DFT results

the product complex of the gas-phase protolysis Pt(CH3O)F5 + CH3OH → Pt(CH3O)2F4 + HF (triplet) was studied in ωB97X-D3(BJ), where its r_H–F (bond formed during the reaction) equals 0.96 Å and its Mayer bond order (MBO) of the H–F bond created during the reaction equals 0.87. Within ωB97X-D3(BJ), the Ta(OH)F$_4$···H$_2$O precursor complex on the gas-phase protolysis pathway to Ta(OH)$_2$F$_3$ + HF (singlet spin state) is found to have a r_H–F (bond formed during the reaction) of 2.50 Å and a Mayer bond order (MBO) of the H–F bond created during the reaction of 0.00. Within ωB97X-D3(BJ), the transition state of the gas-phase silylation GaF3 + SiHCl3 → Ga(SiCl3)F2 + HF (singlet path) is found to have a distance between the H and F atoms of the bond being made of 1.17 Å and a Mayer bond order (MBO) of the H–F bond being formed of 0.42. Within ωB97X-D3(BJ), the Ti(OH)$_3$F···H$_2$O precursor complex on the gas-phase protolysis pathway to Ti(OH)$_4$ + HF (singlet spin state) is found to have a r_H–F (bond formed during the reaction) of 2.40 Å and a Mayer bond order (MBO) of the H–F bond created during the reaction of 0.00.